Calculated properties

r²SCAN run on orthorhombic GeLa2O4Se [Pbcm, no. 57] finished: field gradient Vzz (Ge) = 6.20 ×10²¹ V/m², field gradient's asymmetry (Ge) = 0.13, quadrupole coupling size (Ge) = 29.4 MHz, highest NQR line (Ge) = 4.89 MHz, field gradient Vzz (Se) = -3.10 ×10²¹ V/m², field gradient's asymmetry (Se) = 0.75
r²SCAN run on Ce2PuZrN4 [P2/m] finished: formation energy = -1.74 eV per atom
r²SCAN+rVV10 run on orthorhombic AuBiRb2 [Cmcm, no. 63] finished: bulk modulus = 16 GPa
r²SCAN+rVV10 run on hexagonal AgAuBa2P2 [P-6m2, no. 187] finished: electrons per atom (filled shells, P 3p) = 4.6, band centre from the Fermi level (filled shells, P 3p) = -2.83 eV